## Hf3O3N2 [Cm], (010) surface, ending in Hf3O3N2 over Hf3O3N2
r2SCAN results
surface energy: 1.34 J/m2

## (1 0 1) Ta2ZrN surface [P4/nmm], Zr termination above Ta
r2SCAN results
surface energy: 2.65 J/m2

## (0 0 1) AlHo2 surface [Pnma], Ho termination above Al
r2SCAN results
surface energy: 1.33 J/m2

## (1 1 0) YGe2 surface [Cmcm], Y termination above Ge
r2SCAN results
surface energy: 1.27 J/m2

## (1 0 0) BiTi3 surface [Pm-3n], a half-occupied layer of Ti termination above Ti2Bi
r2SCAN results
surface energy: 1.40 J/m2

## (1 0 0) GaIr2SrSi surface [P4/nmm], GaIr2SrSi termination above GaIr2SrSi
r2SCAN results
surface energy: 1.37 J/m2

## (1 0 0) Ba2OTe surface [P4/nmm], Ba2OTe termination above Ba2OTe
r2SCAN+rVV10 results
surface energy: 0.64 J/m2

## (1 0 3) Ir2Ti2La surface [I4/mmm], Ti termination above Ir
r2SCAN results
surface energy: 1.66 J/m2

## (1 0 0) VHfP surface [Pnma], P termination above V
r2SCAN results
surface energy: 2.50 J/m2

## Tb(HCO2)3 [R3m], (11-20) surface, ending in O over H, C and O
r2SCAN results
surface energy: 0.24 J/m2

## copper tetraborate (CuB4O7) [Cmcm], (1 0 0) slab, O termination above B
r2SCAN results
surface energy: 0.79 J/m2

## (1 0 0) ordered HgGeAs1.5P0.5 surface [C2], a half-occupied layer of As termination above HgGe
r2SCAN+rVV10 results
surface energy: 0.69 J/m2

## (1 1 0) beta-lithium orthotantalate surface [C2/c], Li2O2 termination above Li
r2SCAN results
surface energy: 0.95 J/m2

## LuRh3B [Pm-3m], (110) surface, ending in half a plane of Rh over LuRhB
r2SCAN results
surface energy: 2.30 J/m2

## BWO (Bi2WO6) [C2/m], (0 0 1) slab, Bi termination above O
r2SCAN results
surface energy: 0.59 J/m2

## (0 1 0) ordered PbZr0.5Ti0.5O3 surface [Cm], a half-occupied layer of O termination above Pb2ZrTiO2
r2SCAN results
surface energy: 1.13 J/m2

## (1 0 0) W3U2Si4 surface [P21/c], Si termination above U
r2SCAN results
surface energy: 1.61 J/m2

## (1 1 0) In3Mg surface [Pm-3m], a half-occupied layer of In termination above MgIn
r2SCAN results
surface energy: 0.47 J/m2

## cesium nickel trichloride (CsNiCl3) [P63/mmc], (11-20) slab, a half-occupied layer of CsNiCl termination above Cl
r2SCAN+U+rVV10 results
surface energy: 0.51 J/m2

## (1 0 0) distorted-rutile niobium dioxide surface [I41/a], O termination above O and Nb
r2SCAN results
surface energy: 1.12 J/m2

## Sc4TeSe [P21/m], (10-1) surface, ending in Te over Sc
r2SCAN results
surface energy: 0.65 J/m2

## (1 0 0) CoMg2Y surface [P-1], Mg termination above Y
r2SCAN results
surface energy: 1.06 J/m2

## La2ZnSnO6 [R-3], (11-20) surface, ending in 2 O over O
r2SCAN results
surface energy: 1.14 J/m2

## (1 0 3) β-Cu2BaS2 surface, Cu termination above S
r2SCAN results
surface energy: 0.45 J/m2

## (10-14) MnSrLi3N3 surface [R-3], Li (out of LiN) termination above N (out of LiN) and Li
r2SCAN results
surface energy: 1.00 J/m2

## (1 0 0) Ru2TaSc surface [P4/mmm], a half-occupied layer of Ru termination above ScTa
r2SCAN results
surface energy: 2.62 J/m2

## (1 1 1) L12 Pt3Cr surface, Pt3Cr termination above Pt3Cr
r2SCAN results
surface energy: 1.85 J/m2

## zinc diarsenide (ZnAs2) [P21/c], (1 0 0) slab, ZnAs termination above 2 As
r2SCAN results
surface energy: 0.42 J/m2

## Ca4MgSe5 [R-3m], (10-17) surface, ending in half a plane of Mg over Se
r2SCAN+rVV10 results
surface energy: 0.66 J/m2

## titanium borate (TiBO3) [C2/c], (1 0 -1) slab, O termination above TiBO
r2SCAN+U results
surface energy: 0.96 J/m2

## RbLuS2 [R-3m], (10-11) surface, ending in half a plane of Rb over S
r2SCAN+rVV10 results
surface energy: 0.69 J/m2

## Pu3Co [Cmcm], (021) surface, ending in Pu over PuCo
r2SCAN results
surface energy: 1.17 J/m2